compound & symmetry & system & method & remark & result \\
\hline
Pd3Cu2Ag & P-3m1 & - & SevenNet-0 (machine-learned potential) & - & isotropic shear modulus μ (Hill approximation) 20.66 GPa; Hill Young's modulus EH 59.14 GPa; maximum phonon frequency at Γ (simulation cell) 204.4 cm-1; E_mix (ref. PdCu and PdAg, both Pm-3m) 37.67 meV per atom; Poisson's ratio (Voigt–Reuss–Hill average) 0.431; isotropic aggregate VP 4.070 km s⁻¹ \\
CoNi8 & I4/mmm & - & HISS & - & net spin moment 0.93 μB per atom \\
HfV2S4Se2 & No. 164 & - & rVV10 & without LO-TO splitting & highest Γ-point phonon frequency 340 cm-1 \\
LaCoPt2Al2 & Cccm & - & r²SCAN & - & E_form -0.89 eV per atom \\
kesterite copper cadmium germanium sulfide & - & - & GGA-PBEsol & - & electron effective mass m* 0.08 m0 \\
Ca2Rh3Zn & R-3m & - & GGA-PBEsol & without LO-TO splitting & highest Γ-point phonon frequency 266 cm-1 \\
Pd2AuZn3 & P4/mmm & - & PET-MAD-S 1.6 (machine-learned potential) & - & average volume per atom 14.5 Å³ per atom \\
platinum pernitride & No. 205 & - & HSE & - & calculated minimum direct band gap 2.723 eV \\
Ta3VRh4 & No. 139 & - & DFT-LDA & - & E_form -0.44 eV per atom \\
Pb3Nb2O8 & R-3m & on the lattice of Ba3Nb2O8 & evGW0@r²SCAN & - & calculated minimum direct band gap 4.409 eV \\
Th4N4ClF3 & No. 8 & - & GGA-PBEsol & - & direction-averaged optical dielectric constant 4.923; direction-averaged n(0) 2.219 \\
ZrHf2NbN4 & No. 123 & - & AM05 & - & average DOS within approximately ±0.2 eV of the Fermi level 0.349 states/eV per atom \\
K2Na2Cd4Bi3As & No. 107 & - & r²SCAN & - & average volume per atom 30.4 Å³ per atom \\
Sc3Pt2Au & P4/mmm & - & PET-OMat-S (machine-learned potential) & - & E_form -1.09 eV per atom \\
TiIrFeGe & No. 119 & - & r²SCAN & - & lowest Γ-point phonon frequency excluding acoustic modes (imaginary reported as negative) 133.5 cm-1 \\
MgLa2 & Cmcm & - & SevenNet-l3i5 (machine-learned potential) & - & lowest Γ-point phonon frequency excluding acoustic modes (imaginary reported as negative) 23.30 cm-1 \\